Calculated properties

first TS on the In–Sb cleavage pathway for water attack on the InSb model cluster In(OH)2(H2O)-SbH2 in aqueous solution, 3 further explicit waters, in pure water, hydrolysis; at this point: 2 In-O bonds form and In-Sb breaks by B3LYP-D4/C-PCM -> internuclear distance of the scissile In–Sb bond to the leaving group 3.833 Å, modulus of the imaginary frequency ω_i 72 cm-1